DFT results

Within PET-OMat-S (machine-learned potential), La2Ru3CoGa4 (P-4m2) (remark: without LO-TO splitting) is found to have a highest zone-center phonon of 272 cm⁻¹. Within r²SCAN, LuIrAl (P-62m) (-2.4% biaxial strain in the (0001) plane) (remark: without LO-TO splitting) is found to have a highest zone-center phonon of 342 cm⁻¹. Within PET-OMat-S (machine-learned potential), TiNi5 (#12) (remark: without LO-TO splitting) is found to have a highest zone-center phonon of 274 cm⁻¹. Within PET-MAD-S 1.6 (machine-learned potential), LaCdIn (#186) (remark: without LO-TO splitting) is found to have a highest zone-center phonon of 148 cm⁻¹. Within MACE-MPA-0 (machine-learned potential), ordered ZnSe0.2Te0.8 (#82) (remark: without LO-TO splitting) is found to have a highest zone-center phonon of 187 cm⁻¹. AuInGeS4 (#82) was studied in MACE-MPA-0+D3(BJ) (machine-learned potential) (remark: without LO-TO splitting), where its highest zone-center phonon equals 360 cm⁻¹. PbGa2Se2Te2 (Cccm) was studied in HISS (remark: without LO-TO splitting), where its highest zone-center phonon equals 277 cm⁻¹. NaGaSi (#129) was studied in MACE-MPA-0 (machine-learned potential) (remark: without LO-TO splitting), where its highest zone-center phonon equals 250 cm⁻¹. Within GGA-PBEsol, WMo7 (Fm-3m) (remark: without LO-TO splitting) is found to have a highest zone-center phonon of 285 cm⁻¹. C2N2Se (Cmce) (at 6 GPa) was studied in r2SCAN+D3(BJ) (remark: without LO-TO splitting), where its highest zone-center phonon equals 2293 cm⁻¹. Within HSE06+D3, GeClF3 (Cmc21) (at 4 GPa) (remark: without LO-TO splitting) is found to have a highest zone-center phonon of 762 cm⁻¹. Within PET-MAD-S 1.6 (machine-learned potential), Zr2NbMo3 (#166) (remark: without LO-TO splitting) is found to have a highest zone-center phonon of 302 cm⁻¹. Within PET-MAD-S 1.6 (machine-learned potential), In3Te2 (#166) (remark: without LO-TO splitting) is found to have a highest zone-center phonon of 101 cm⁻¹. Fe3CoNi8 (#12) was studied in MEAM (force field) (remark: without LO-TO splitting), where its highest zone-center phonon equals 307 cm⁻¹. SnHg2ZnTe4 (#160) was studied in PET-MAD-S 1.6 (machine-learned potential) (remark: without LO-TO splitting), where its highest zone-center phonon equals 152 cm⁻¹. Nb4CoPt3Si4 (Pm) was studied in MACE-MPA-0 (machine-learned potential) (remark: without LO-TO splitting), where its highest zone-center phonon equals 374 cm⁻¹. Within GGA-PBEsol, BaPbIrGe2 (#107) (remark: without LO-TO splitting) is found to have a highest zone-center phonon of 218 cm⁻¹. Fe7Pt2Pd5 (#123) was studied in PET-OMat-S (machine-learned potential) (remark: without LO-TO splitting), where its highest zone-center phonon equals 243 cm⁻¹. Within LDA, VFe2Al (#225) (-0.5% (001) biaxial strain) (remark: without LO-TO splitting) is found to have a highest zone-center phonon of 401 cm⁻¹. UIrGa5 (#123) (uniaxially strained by +1% along [100]) was studied in r²SCAN (remark: without LO-TO splitting), where its highest zone-center phonon equals 246 cm⁻¹. Within MACE-MPA-0 (machine-learned potential), ordered Ba0.5Sr0.5Co2C2 (#97) (remark: without LO-TO splitting) is found to have a highest zone-center phonon of 864 cm⁻¹. Within GGA-PBEsol, Be4MgTe5 (#119) (remark: without LO-TO splitting) is found to have a highest zone-center phonon of 519 cm⁻¹. Within GGA-PBEsol, SrHg4Ge3 (#123) (remark: without LO-TO splitting) is found to have a highest zone-center phonon of 223 cm⁻¹. Within PET-OMat-S (machine-learned potential), Au4Mn2Li3 (C2/m) (remark: without LO-TO splitting) is found to have a highest zone-center phonon of 370 cm⁻¹. Within PET-OMat-S (machine-learned potential), Ti3Ru (#71) (remark: without LO-TO splitting) is found to have a highest zone-center phonon of 276 cm⁻¹. Within GGA-PBEsol, VNi2Si2 (I4/mmm) (remark: without LO-TO splitting) is found to have a highest zone-center phonon of 589 cm⁻¹. A freestanding sheet of indium monotelluride was studied in LDA (remark: without LO-TO splitting), where its highest zone-center phonon equals 211 cm⁻¹. Sc4Po3Te (#221) was studied in PET-MAD-S 1.6 (machine-learned potential) (remark: without LO-TO splitting), where its highest zone-center phonon equals 189 cm⁻¹. Within PET-OMat-S (machine-learned potential), Fe3Pt (#10) (remark: without LO-TO splitting) is found to have a highest zone-center phonon of 268 cm⁻¹. TiPd7 (P-6m2) was studied in GGA-PBEsol (remark: without LO-TO splitting), where its highest zone-center phonon equals 231 cm⁻¹. strontium arsenide (#43) was studied in r²SCAN (remark: without LO-TO splitting), where its highest zone-center phonon equals 172 cm⁻¹. C10H4Br2N4S4 (P21/c) (at 3 GPa) was studied in r2SCAN+D3(BJ) (remark: without LO-TO splitting), where its highest zone-center phonon equals 3265 cm⁻¹.